Calculated properties

compound & system & method & remark & result \\
\hline
amorphous In-Zn mixed oxide with a molar In-to-Zn ratio of 1:3 & Zn atom (bonded to 4 O; 2.42 Å from the defect) at two interstitial H from a split H2 (charge 0; as one H on metal and a hydroxyl; the metals nearest to either H are Zn at 1.6 Å, Zn at 2.3 Å, Zn at 2.4 Å, Zn at 2.4 Å and Zn at 2.6 Å) & HSE06 on r2SCAN geometries & such values missed their lab check; a learned potential made the glass & C_Q(⁶⁷Zn) 8.3 MHz \\
amorphous Ga-Zn oxide (Ga:Zn = 1:2) & Zn atom (bonded to 4 O at 1.92 to 2.10 Å) (the higher in coupling of 2 such), defect-free, quenched sample 6 & DFT-r2SCAN & such values missed their lab check; a learned potential made the glass & C_Q(⁶⁷Zn) 18.7 MHz; EFG asymmetry parameter η 0.76 \\
amorphous Ga-Zn mixed oxide with a molar Ga-to-Zn ratio of 1:5 & Zn atom (bonded to 4 O; 3.77 Å from the defect) at interstitial H (charge -1; as a hydroxyl; nearest metals Zn at 2.3 Å, Zn at 2.3 Å, Ga at 2.4 Å, Zn at 2.4 Å and Zn at 2.6 Å) & LAK on r2SCAN geometries & such values missed their lab check; a learned potential made the glass; it may ionize in a larger cell; metals trap two of the electrons, and in HSE06 such forms are almost never as stable as charge +1; the sign means little, as η is near 1 & C_Q(⁶⁷Zn) -22.3 MHz \\
amorphous In-Zn mixed oxide with a molar In-to-Zn ratio of 1:2 & Zn atom (bonded to 4 O; 3.24 Å from the defect) at interstitial H (charge -1; as H on metal; nearest metals Zn at 1.6 Å, Zn at 1.7 Å, Zn at 3.2 Å, Zn at 3.2 Å and Zn at 3.2 Å) & LAK on r2SCAN geometries & such values missed their lab check; a learned potential made the glass; usually not the lowest form at this charge & C_Q(⁶⁷Zn) 30.0 MHz \\
amorphous multicomponent oxide with In, Ga and Zn cations in a mole ratio of 1:3:6 & Zn atom (bonded to 4 O; 3.45 Å from the defect) at an O vacancy holding one H (charge -1; as H on metal; the missing O was bonded to 2 Ga and 1 Zn; nearest metals Ga at 1.7 Å, Zn at 1.9 Å, Ga at 2.5 Å, Zn at 3.2 Å and Ga at 3.3 Å) & HSE06 on r2SCAN geometries & such values missed their lab check; a learned potential made the glass; it may ionize in a larger cell; metals trap two of the electrons, and in HSE06 such forms are almost never as stable as charge +1 & C_Q(⁶⁷Zn) 13.4 MHz \\
amorphous multicomponent oxide with In, Ga and Zn cations in a mole ratio of 2:3:1 & Zn atom (bonded to 4 O; 4.00 Å from the defect) at interstitial H (charge +1; as a hydroxyl; nearest metals Zn at 2.5 Å, In at 2.7 Å, Zn at 2.7 Å, In at 2.8 Å and Ga at 3.1 Å) & DFT-r2SCAN & such values missed their lab check; a learned potential made the glass; includes a lasting rearrangement of the glass & C_Q(⁶⁷Zn) 20.6 MHz; EFG asymmetry parameter η 0.22 \\
amorphous In-Ga-Zn oxide (In:Ga:Zn = 1:1:4) & Zn atom (bonded to 5 O at 1.97 to 2.41 Å), defect-free, quenched sample 6 & HSE06 on r2SCAN geometries & such values missed their lab check; a learned potential made the glass & C_Q(⁶⁷Zn) 17.1 MHz \\
amorphous multicomponent oxide with In, Ga and Zn cations in a mole ratio of 1:2:1 & Zn atom (bonded to 4 O at 1.93 to 2.12 Å), defect-free quenched configuration #6 & HSE06 on r2SCAN geometries & such values missed their lab check; a learned potential made the glass & C_Q(⁶⁷Zn) 41.5 MHz \\
amorphous multicomponent oxide with In, Ga and Zn cations in a mole ratio of 1:4:1 & Zn atom (bonded to 5 O; 3.54 Å from the defect) at interstitial H (charge +1; as a hydroxyl; nearest metals Ga at 2.3 Å, Zn at 2.3 Å, Ga at 2.4 Å, Ga at 2.5 Å and In at 2.8 Å) & DFT-r2SCAN & such values missed their lab check; a learned potential made the glass & C_Q(⁶⁷Zn) -22.9 MHz; EFG asymmetry parameter η 0.34 \\
amorphous Ga-Zn mixed oxide with a molar Ga-to-Zn ratio of 1:1 & Zn atom (neighbours O at 1.91, 2.01 and 2.06 Å; H at 1.64 Å; nearest metal Zn at 2.87 Å; 1.64 Å from the defect) at an O vacancy holding one H (charge -1; as H on metal; the missing O was bonded to 2 Ga and 1 Zn; nearest metals Ga at 1.4 Å, Ga at 2.0 Å, Zn at 2.0 Å, Ga at 3.3 Å and Ga at 3.5 Å) & DFT-r2SCAN & such values missed their lab check; a learned potential made the glass; metals trap two of the electrons; includes a lasting rearrangement of the glass & C_Q(⁶⁷Zn) -24.6 MHz; EFG asymmetry parameter η 0.70 \\
amorphous In-Zn oxide (In:Zn = 2:1) & Zn atom (bonded to 4 O at 1.89 to 2.01 Å), defect-free, quenched sample 5 & DFT-r2SCAN & such values missed their lab check; a learned potential made the glass & C_Q(⁶⁷Zn) 21.4 MHz; EFG asymmetry parameter η 0.18 \\
amorphous multicomponent oxide with In, Ga and Zn cations in a mole ratio of 5:1:6 & Zn atom (bonded to 4 O; 3.66 Å from the defect) at an O vacancy (charge 0; the missing O was bonded to 3 In and 1 Zn; nearest metals Zn at 1.6 Å, In at 2.1 Å, In at 2.3 Å, In at 2.8 Å and In at 2.9 Å) & LAK on r2SCAN geometries & such values missed their lab check; a learned potential made the glass; the sign means little, as η is near 1 & C_Q(⁶⁷Zn) -17.7 MHz \\
amorphous multicomponent oxide with In, Ga and Zn cations in a mole ratio of 2:1:2 & Zn atom (bonded to 4 O; 3.85 Å from the defect) at an O vacancy holding one H (charge +1; as H on metal; the missing O was bonded to 2 In and 1 Zn; nearest metals In at 2.0 Å, Zn at 2.1 Å, In at 2.1 Å, Zn at 2.9 Å and Ga at 3.6 Å) & HSE06 on r2SCAN geometries & such values missed their lab check; a learned potential made the glass & C_Q(⁶⁷Zn) -19.2 MHz \\
amorphous multicomponent oxide with In, Ga and Zn cations in a mole ratio of 2:1:3 & Zn atom (bonded to 4 O at 1.98 to 2.09 Å), defect-free quenched configuration #7 & HSE06 on r2SCAN geometries & such values missed their lab check; a learned potential made the glass & C_Q(⁶⁷Zn) -18.3 MHz \\
amorphous In-Zn mixed oxide with a molar In-to-Zn ratio of 5:1 & Zn atom (bonded to 5 O at 1.98 to 2.10 Å), defect-free quenched configuration #5 & HSE06 on r2SCAN geometries & such values missed their lab check; a learned potential made the glass & C_Q(⁶⁷Zn) 15.3 MHz \\
amorphous In-Zn mixed oxide with a molar In-to-Zn ratio of 1:5 & Zn atom (bonded to 4 O; 3.73 Å from the defect) at an O vacancy (charge 0; the missing O was bonded to 2 In and 2 Zn; nearest metals In at 1.2 Å, Zn at 2.0 Å, In at 2.5 Å, Zn at 2.7 Å and Zn at 3.6 Å) & HSE06 on r2SCAN geometries & such values missed their lab check; a learned potential made the glass & C_Q(⁶⁷Zn) 15.3 MHz \\
amorphous Ga-Zn oxide (Ga:Zn = 2:1) & Zn atom (bonded to 4 O; 3.36 Å from the defect) at an O vacancy (charge 0; the missing O was bonded to 3 Ga; nearest metals Ga at 1.5 Å, Ga at 1.9 Å, Ga at 2.2 Å, Ga at 3.1 Å and Zn at 3.4 Å) & DFT-r2SCAN & such values missed their lab check; a learned potential made the glass; includes a lasting rearrangement of the glass & C_Q(⁶⁷Zn) 21.6 MHz; EFG asymmetry parameter η 0.28 \\
amorphous In-Zn mixed oxide with a molar In-to-Zn ratio of 1:1 & Zn atom (bonded to 4 O; to 5 O without the defect; 2.08 Å from the defect) at an O vacancy (charge +2; the missing O was bonded to 2 In and 2 Zn; nearest metals Zn at 2.1 Å, Zn at 2.2 Å, In at 2.3 Å, In at 2.8 Å and In at 3.3 Å) & DFT-r2SCAN & such values missed their lab check; a learned potential made the glass & C_Q(⁶⁷Zn) 10.6 MHz; EFG asymmetry parameter η 0.59 \\
low-density amorphous InGaZnO4 (5.24 g/cm³) & Zn atom (bonded to 4 O; 3.59 Å from the defect) at an O vacancy with one H 2.3 Å away (charge +1; as H on metal; the missing O was bonded to 1 In, 1 Ga and 1 Zn; the metals nearest to the vacant site are In at 2.1 Å, Zn at 2.4 Å, Ga at 3.3 Å, In at 3.5 Å and Zn at 3.7 Å) & HSE06 on r2SCAN geometries & such values missed their lab check; a learned potential made the glass; includes a lasting rearrangement of the glass & C_Q(⁶⁷Zn) -32.9 MHz \\
amorphous multicomponent oxide with In, Ga and Zn cations in a mole ratio of 4:1:1 & Zn atom (bonded to 4 O; 3.76 Å from the defect) at an O vacancy holding one H (charge +1; as H on metal; the missing O was bonded to 3 In; nearest metals In at 2.1 Å, In at 2.2 Å, In at 2.2 Å, In at 3.0 Å and In at 3.5 Å) & DFT-r2SCAN & such values missed their lab check; a learned potential made the glass & C_Q(⁶⁷Zn) 22.5 MHz; EFG asymmetry parameter η 0.79 \\
amorphous Ga-Zn mixed oxide with a molar Ga-to-Zn ratio of 5:1 & Zn atom (bonded to 5 O at 2.01 to 2.17 Å), defect-free quenched configuration #4 & HSE06 on r2SCAN geometries & such values missed their lab check; a learned potential made the glass & C_Q(⁶⁷Zn) 14.8 MHz \\